Simulation summary

The reaction Si(SiH3)4(g) + H* → Si(SiH3)3* + SiH4(g) (exchange with a surface group; the two bonds swap partners) at a surface Ge atom next to Ge on Si(001)-(2×1):H (A = 2.36 nm² per surface cell) was studied in r2SCAN+rVV10, where its ΔZPE of reaction (separated reactants → separated products) equals -0.03 eV. A surface Ta atom (bonded to H and 10 Ta, and to O of the adsorbate; 0.1 Å above the adsorbate-free surface's top heavy atom) beside reacted iPrOH (split into C3H7O (on Ta) and H (on Ta)) on uncovered (110) face of tantalum (at a coverage of 0.81/nm²) was studied in r2SCAN on r2SCAN+rVV10 geometries (remark: other products may be lower), where its ground-state q_Bader(Ta) equals 0.39 e and its Bader charge on Ta in the core-hole state, including the charge of the hole equals -0.30 e. Within DFT-LDA, layered hexagonal (held flat) AlN with B on 12.5% of the cation sites and Gd on 12.5% of the cation sites (stress-free, one quasi-random Al36B6Gd6N48 cell) (remark: not checked against measurements) is found to have a ΔE relative to wurtzite of 255.6 meV per formula unit. The band of the bend of CH bonded to two C and Hf (the 5th highest in wavenumber of 6 such; 2 modes per cell) at the reacting site before the step O-H* + (O)2Hf(C5H5)(NMe2)* → (O)3Hf(C5H5)* + HNMe2 (earlier: HfCp(NMe2)3 binds at O-H and loses NMe2 as HNMe2, then the grafted group loses NMe2 as HNMe2 to another O-H) on amorphous SiO2 surface carrying 4.1 × 10¹⁴ OH/cm² (in-plane cell area of 1.5 nm²) was studied in rev-vdW-DF2 (remark: such values missed their lab check in r2SCAN+rVV10; one small patch, and a learned potential made the glass), where its ω_harm (intensity-weighted mean) equals 896 cm^-1. Within PBE0-D4//rev-vdW-DF2, Fe2(CO)6(Se2)(cr) (molecular crystal in the P-1 structure, primitive cell of 2 formula units) (remark: the same calculation in rev-vdW-DF2 missed its lab check on differences between like compounds; melting and decomposition are ignored; this method overstates metal-organics' vapor pressures, on average over tenfold) is found to have a decimal logarithm of the saturated vapour pressure in Pa at 0 °C of -0.9, a decimal logarithm of the saturated vapour pressure in Pa at 25 °C of 0.5, a decimal logarithm of the saturated vapour pressure in Pa at 50 °C of 1.8, a decimal logarithm of the saturated vapour pressure in Pa at 100 °C of 3.7 and a T_subl at p_sat = 1 Torr of 331 K. wurtzite AlN alloyed with Mg and Ge at 25% and 25% of the cation sites, respectively (0 GPa, one Al24Mg12Ge12N48 quasirandom supercell, lowest of the unconstrained ferroelectric switching paths found, 48 formula units) was studied in r2SCAN+rVV10 (remark: not checked against measurements), where its ferroelectric switching energy barrier equals 93.4 meV per formula unit. Within r2SCAN meta-GGA, a Se_O center in ZnO (ground-state configuration in each charge state) (remark: not checked against measurements) is found to have a lowest eigenvalue of the elastic dipole tensor in charge state +2, with the Fermi level at the VBM (positive for lattice expansion) of 13.7 eV, an intermediate principal value of the elastic dipole tensor (positive = expansive) for charge state +2, Fermi level at the VBM of 23.3 eV and a highest principal component of the elastic dipole tensor, P_max (charge state +2, Fermi level at the valence band maximum, positive for expansion of the host) of 25.2 eV. the ZrN(100)-supported Zn_6 cluster (bare support) (lowest-lying isomer found, unreacted with the support) was studied in DFT (PBEsol) (remark: the same calculation in r2SCAN+rVV10 missed its lab check; a larger cell may hold a lower, longer shape; the flat form isn't level), where its Eb = [n E_adatom/slab − E_cluster/slab − (n − 1) E_slab]/n equals 0.40 eV, its single-atom removal energy, referenced to an isolated adatom on the surface equals 0.59 eV, its formation energy per atom relative to the bulk metal equals 0.48 eV, its per-atom atomisation energy of the adsorbed cluster into gas-phase atoms, leaving the clean slab equals 1.10 eV, its reaction energy for dissociation into adsorbed fragments of 4 and 2 atoms equals 0.83 eV and its reaction energy for dissociation into adsorbed fragments of 3 and 3 atoms equals 1.01 eV. The reaction S-H* + ZnEt2 → S-ZnEt* + C2H6 (first ligand exchange) on SH/H-terminated Ge(100)-(2×1), one of each per dimer, with all SH groups on the same side of the dimer row (A = 1.28 nm² per surface cell) was studied in r2SCAN+rVV10 (remark: this method missed its lab check on barriers), where its Ea (relative to the adsorbed state) equals 0.50 eV, its TS energy vs. separated reactants equals -0.16 eV, its Ea,rev (from adsorbed products) equals 1.89 eV and its maximum uphill energy along the full pathway through desorption, from any state to any later one equals 0.50 eV. Within LAK on r2SCAN geometries, C-doped AlP (F-43m, 6.25% of Al sites substituted, 1.5×10²¹ cm⁻³) (periodic dopants in charge state q = 0, undoped lattice parameters from r2SCAN, w/o SOC) (remark: not checked against measurements) is found to have a magnetic moment per dopant atom of 0.95 μB, a spin magnetic moment at the C site of 0.13 μB and a local magnetic moment on the neighbors of C of 0.18 μB. Within rev-vdW-DF2, MoO2Br2 adsorbed on the (110) facet of tetragonal-phase MoSi2 terminated by molybdenum and silicon is found to have a smallest bond length between Mo of the adsorbate and Si of the surface of 2.42 Å, a minimum Mo-Mo bond length between adsorbate and surface of 2.84 Å, a smallest bond length between Br of the adsorbate and Mo of the surface of 2.66 Å, a smallest bond length between O of the adsorbate and Si of the surface of 1.75 Å, a smallest bond length between O of the adsorbate and Mo of the surface of 2.02 Å and a r_max(Mo–Br), adsorbate-internal bonds of 2.77 Å. Si-N bond breaking by aqueous N(CH3)4⁺/OH⁻ etchant in the Si nitride model cluster Si(OH)3-NHSi(OH)3 (3 extra explicit H2O, [preassociated etchant] = 1 M, associative mechanism) was studied in LC-ωPBE-D3(BJ)/SMD//B3LYP-D4 (remark: this method missed its lab check; ωB97M-V's Si-N barriers are far below those from measured etch rates), where its effective activation Gibbs energy at 25 °C (maximum rise above the lowest preceding minimum, reactants included) equals 53.4 kJ/mol and its log10 of the per-bond transition state theory rate in s⁻¹ at 25 °C with 1 M preformed etchant complex equals 3.4. Ga on In's site next to interstitial F in bixbyite In2O3 [Ia-3] (in its lowest form at each charge) was studied in HSE06 hybrid DFT (remark: not checked against measurements), where its hydrostatic strain-induced shift in formation energy for charge state q = -1 at ΔV/V = -1.5%, with EF at the valence band maximum equals -26 meV, its hydrostatic strain-induced shift in formation energy for charge state q = -1 at ΔV/V = +1.5%, with EF at the valence band maximum equals 21 meV, its formation energy shift for q = -1 at EF = EV under -2% in-plane biaxial strain on (001), energetically preferred orientation equals -54 meV, its formation energy shift for q = -1 at EF = EV under +2% in-plane biaxial strain on (001), energetically preferred orientation equals 17 meV, its strain-induced shift in formation energy for the lowest-energy defect orientation, uniaxial stress along [110], -1% strain, q = -1, EF = E_VBM equals -43 meV and its strain-induced shift in formation energy for the lowest-energy defect orientation, uniaxial stress along [110], +1% strain, q = -1, EF = E_VBM equals -33 meV. An N atom (in C16H41HfN4, which has no bond to the surface; bonded to 2 C and Hf; one of 3 alike) of reacted Hf(NEt2)4 (turned into C16H41HfN4 (with H from the slab, with no bond to the surface)) on Ru(0001) surface with a monolayer of hydrogen adsorbed at fcc hollow sites (at a coverage of 0.63/nm²) was studied in r2SCAN ΔSCF on r2SCAN+rVV10 geometries (remark: not checked against measurements; other products may be lower; the hole is probably overscreened in this small cell), where its core-level N 1s binding-energy shift (relative to N bonded to 2 C and Hf in gaseous Hf(NEt2)4, after adding the adsorbate-free surface's work function) equals 1.06 eV and its final-state (screening) part of the N 1s shift (relative to N bonded to 2 C and Hf in gaseous Hf(NEt2)4, after adding the adsorbate-free surface's work function) equals -1.18 eV. Within r2SCAN+rVV10, AsH3 adsorbed on amorphous HfO2 with 6.7 F per nm² (not dissociated, surface concentration 0.84E14 cm-2) (remark: one small patch, and a learned potential made the glass; the surface is metastable, as it has a lower form; a bond of the surface opens) is found to have an E_def(surface) of 0.17 eV, an adsorbate deformation energy of 0.07 eV, an interaction energy of the deformed adsorbate and surface of -0.96 eV, a ΔEc,nl on adsorption (nonlocal dispersion term) of -0.16 eV, a ΔZPE of adsorption of 0.07 eV and a highest harmonic wavenumber of the adsorbate of 2290 cm^-1. Within LAK on r2SCAN geometries, a Ga atom (bonded to 4 O at 1.85 to 1.87 Å) in amorphous In-Ga-Zn oxide (In:Ga:Zn = 1:3:6) (defect-free, quenched sample 8) (remark: such values missed their lab check; a learned potential made the glass; the sign means little, as η is near 1) is found to have a ⁷¹Ga quadrupolar coupling constant C_Q of 9.2 MHz. Within RPBE//rev-vdW-DF2, the reaction Ni(dmap)2* → Ni(CH3N(CH3)CH2C(CH3)O)(dmap)* + H* on Ni/Si-terminated NiSi(111) precovered with 2.6 N(CH3)2 per nm² (1.54 nm² cell, dmap: 1-dimethylamino-2-propoxide) (remark: the layer rearranges into a higher form than its reference, and a lower one may exist; a lower path, on which other bonds change too, may exist; the clean surface was searched harder than the layer) is found to have a transition-state destabilisation relative to the clean surface, both energies referenced to the gas (positive = less stable) of 3.62 eV. Within RPBE, migration of the carbon interstitial in Au (path: the lowest for long-range travel) (remark: the same calculation in PBEsol missed its lab check) is found to have a migration volume (positive if pressure raises the barrier) of -0.9 Å³, a lowest slope of migration energy vs. tensile biaxial strain in the (111) plane among hop orientations of -61 meV/%, a dE_m/dε for in-plane biaxial strain, (111) plane (ε > 0 in tension, max. over orientations) of 25 meV/% and a change in migration barrier per unit tensile strain, uniaxial stress along [100] of 1 meV/%. Within r2SCAN meta-GGA, Co interstitial in a-La2O3 (mean of per-cell minimum-energy sites) (remark: not checked against measurements; a learned potential made the glass) is found to have a (2+/+) defect level above the top of the valence band of 1.51 eV. Within r2SCAN + Kubo-Greenwood on PBEsol geometries, amorphous Ta45N30O25 (melt-quenched, atoms at rest) (remark: this method missed its lab check on glasses; the true value may be far higher, owing to localization; a learned potential made the glass) is found to have a ρ0 of 565 uOhm cm. Within harmonic transition-state theory on RPBE//rev-vdW-DF2, the reaction Zr(cyclo[CCHCHCHCH])(CH3)2(Cp)* → Zr(CH3)2(Cp)* + cyclo[CCHCHCHCH]* on Al-terminated D023-ZrAl3(110) (remark: no saddle was found on the path) is found to have a log10 of the forward rate coefficient in s⁻¹ at 200 °C of 7.1, a log10 of the forward rate coefficient in s⁻¹ at 300 °C of 8.2, a log10 of the forward rate coefficient in s⁻¹ at 400 °C of 8.9 and a log10 of the reverse rate constant in s⁻¹ at 300 °C, per site at unit coverages of 8.8. An Ag_Si center in 3C-SiC (3C polytype, charge +1, spin 1, about C3v symmetry, nucleus: Si with 4 C at 1.87 to 1.89 Å, 3.76 Å from the atom with the most spin, mean of 3 alike) was studied in DD-PBE0 on HSE06 geometries, where its Voronoi atomic spin population ρ equals 0.004 electrons. Al_Si-Si_N in β-Si3N4 (N site surrounded by 3 Si atoms averaging 1.73 Å away, m_tot(q = +2) = 0 μB, m_tot(q = +1) = 1 μB) was studied in DD-r2SCAN + one-dimensional multiphonon theory with HSE06 coupling (remark: it has rearranged away from the named sites; one charge is never the lowest (negative U); such values missed their lab check badly, and real capture can be far faster), where its direct MPE hole capture cross section at 300 K (initial charge +1) equals 9e-20 cm². Within HSE06 ΔSCF on r2SCAN geometries, Ga_Al-S_N in AlN (charge -1, atom: Ga with 3 N at 2.06 to 2.08 Å, 1 S at 2.44 Å and 2 Al at 2.44 to 2.45 Å, part of the defect) (remark: such values missed their lab check, which had only other elements) is found to have a Ga 2p BE shift referenced to the gallium-on-aluminum defect with charge 0 of -1.73 eV. Cobalt diffusing by the vacancy mechanism in Ni2Al3 [No. 164] (substituting for Ni, as a complex with a vacant Ni site) was studied in r2SCAN meta-GGA (remark: not checked against measurements; activation energies built on it missed their lab check), where its Em in the (001) plane equals 2.67 eV, its Em (3D), upper bound equals 2.73 eV and its maximum saddle-point energy of the dopant-moving jumps, with the lowest dopant–vacancy pair as zero equals 2.67 eV. Within LAK on r2SCAN geometries, an O atom (bonded to 4 Zn; 3.03 Å from the defect) at an O vacancy (charge 0; the missing O was bonded to 2 In and 2 Zn; nearest metals Zn at 1.4 Å, In at 1.8 Å, Zn at 1.9 Å, In at 2.5 Å and In at 3.5 Å) in amorphous In-Ga-Zn oxide (In:Ga:Zn = 2:1:3) (remark: such values missed their lab check; a learned potential made the glass; the sign means little, as η is near 1) is found to have a C_Q(¹⁷O) of -1.00 MHz. An O atom (bonded to 3 In and 1 Ga at 1.92 to 2.29 Å) in amorphous In-Ga-O with In:Ga = 2:1 (defect-free quenched configuration #5) was studied in r2SCAN with semicore states (remark: such values missed their lab check; a learned potential made the glass), where its C_Q(¹⁷O) equals -2.98 MHz. Within HSE06-D3//r2SCAN+rVV10, CoCp2 adsorbed on amorphous Al2O3 with 7.2 F per nm² (not dissociated, surface concentration 0.90E14 cm-2) (remark: not checked against measurements; one small patch, and a learned potential made the glass; the surface is metastable, as it has a lower form) is found to have an adsorption energy E_ads (negative = exothermic) of -1.29 eV. Au on Si's site near the interface of pseudomorphic Si0.75Ge0.25 on Si(001) (2.1 Å into the Si0.75Ge0.25 from interface 1, site bonded to 4 Si) was studied in HSE06 hybrid DFT (remark: one site in one model), where its Hubbard U of the defect level, U_eff, with q = 0 as the middle charge state equals 0.27 eV and its Hubbard U of the defect level, U_eff, with q = -1 as the middle charge state equals 0.58 eV. Mg_Zn-N_O in InGaZnO4 [No. 10] (cation-ordered structure, O site coordinated by 2 Ga + 2 Zn (mean distance 2.03 Å), total magnetic moment 1 μB for q = 0 and 0 μB for q = -1) was studied in HISS (remark: the pair isn't bound at some charges; such values missed their lab check), where its Franck–Condon shift dFC in charge state 0, from the geometry of charge state -1 equals 1.33 eV, its mean number of phonons emitted (Huang–Rhys factor) on relaxing in charge state 0 from the charge -1 geometry equals 39, its energy of the effective phonon mode at charge 0, 1D configuration coordinate for the 0/-1 transition equals 31 meV, its Franck–Condon shift dFC in charge state -1, from the geometry of charge state 0 equals 1.34 eV, its mean number of phonons emitted (Huang–Rhys factor) on relaxing in charge state -1 from the charge 0 geometry equals 38 and its energy of the effective phonon mode at charge -1, 1D configuration coordinate for the 0/-1 transition equals 32 meV. Within rev-vdW-DF2, the band of the Si-N stretch of NH2 bonded to Si (one mode per cell) at the reacting site after the step NH3(g) → NH2* + H* (at two bonded surface atoms (bare Si and bare Si)) on Si(110) with adsorbed H covering the rest of the surface (in-plane cell area of 1.3 nm²) (remark: the product may have lower forms) is found to have an ω_harm of 796 cm^-1. Within HSE06 on r2SCAN+rVV10 geometries, layered hexagonal (held flat) AlN with P on 8.33% of the anion sites (stress-free, Al48P4N44 cell) (remark: not checked against measurements) is found to have a VBM position with the wurtzite VBM as zero, anion-aligned of 0.73 eV and a CBM relative to wurtzite CBM (aligned at the anions) of -0.03 eV.